DFT results

Mo4S2Se3Te3 (P1, No. 1), neutral missing Se atom (v_Se) (site 1 of 3), 24-atom cell by r2SCAN+rVV10 -> mean outward shift of the defect site's first shell of neighbours -0.039 Å, largest shift of a host atom 0.127 Å
MgPb2S2Se (I4/mmm, No. 139), neutral missing Mg atom (v_Mg), 30-atom cell by r²SCAN -> mean outward shift of the defect site's first shell of neighbours 0.319 Å, largest shift of a host atom 0.638 Å
Ag6Al (R-3, No. 148), neutral missing Al atom (v_Al), 28-atom cell by r²SCAN -> mean outward shift of the defect site's first shell of neighbours -0.007 Å, largest shift of a host atom 0.018 Å
Cd3Se2Te (I-4m2), neutral Te-on-Se antisite, 30-atom cell by HSE -> mean outward shift of the defect site's first shell of neighbours 0.136 Å, largest shift of a host atom 0.150 Å
BaAgAl3 (I4mm, No. 107), neutral missing Al atom (v_Al) (4-fold site), 25-atom cell by r²SCAN -> mean outward shift of the defect site's first shell of neighbours 0.040 Å, largest shift of a host atom 0.420 Å
Sc3As2 (Pnma, No. 62), neutral missing Sc atom (v_Sc) (site 1 of 3), 40-atom cell by r²SCAN -> mean outward shift of the defect site's first shell of neighbours 0.057 Å, largest shift of a host atom 0.124 Å
Al2S2Se (I41md, No. 109), neutral missing S atom (v_S), 40-atom cell by HSE -> mean outward shift of the defect site's first shell of neighbours -0.206 Å, largest shift of a host atom 0.362 Å
Ba3CrO5 (I4/mcm, No. 140), neutral missing O atom (v_O) (next to 6 Ba), 36-atom cell by r²SCAN -> mean outward shift of the defect site's first shell of neighbours 0.120 Å, largest shift of a host atom 0.167 Å
Au3In2Sb (C2/m, No. 12), neutral missing Sb atom (v_Sb), 36-atom cell by r²SCAN -> mean outward shift of the defect site's first shell of neighbours -0.010 Å, largest shift of a host atom 0.152 Å
Ta5NbC6 (P-3m1, No. 164), neutral missing Ta atom (v_Ta) (site 2 of 3), 48-atom cell by r²SCAN -> mean outward shift of the defect site's first shell of neighbours 0.051 Å, largest shift of a host atom 0.093 Å
ZrTiZn4 (F-43m), neutral Zn vacancy, 24-atom cell by r²SCAN -> mean outward shift of the defect site's first shell of neighbours -0.072 Å, largest shift of a host atom 0.075 Å
ScMnRuSi2 (I-4m2, No. 119), neutral antisite Si on the Sc sublattice (Si_Sc), 25-atom cell by r²SCAN -> mean outward shift of the defect site's first shell of neighbours 0.004 Å, largest shift of a host atom 0.064 Å